Fr2Na3I2Br3 (C2/m) / PET-MAD-S 1.6 (machine-learned potential) / incompressibility 14 GPa
VZrCrRu intermetallic (No. 99) / MACE-MPA-0 (machine-learned potential) / incompressibility 178 GPa
SrLaAgCu (F-43m) / PET-OMat-S (machine-learned potential) / incompressibility 42 GPa
Cu5Ge (copper germanide) (No. 65) / SevenNet-0 (machine-learned potential) / incompressibility 126 GPa
BaCa3Pd (Pm-3m) / DFT-LDA / incompressibility 28 GPa
Sm6ZnCu2Al3 intermetallic (No. 65) / PET-OMat-S (machine-learned potential) / incompressibility 57 GPa
PbGe5 (lead germanide) (No. 115) / DFT (PBEsol) / incompressibility 55 GPa
Sc4GaN5 (scandium gallium nitride) (No. 166) / hybrid DFT (HSE06) / incompressibility 221 GPa
MnPt5 intermetallic (No. 65) / DFT (PBEsol) / incompressibility 257 GPa
Ca4GeTe5 (I4/mmm) / DFT (PBEsol) / incompressibility 43 GPa
HgGaAlSeTe3 (P1) / PET-OMAD-S (machine-learned potential) / incompressibility 30 GPa
Co2AgSi2 (cobalt silver silicide) (No. 127) / DFT (PBEsol) / incompressibility 206 GPa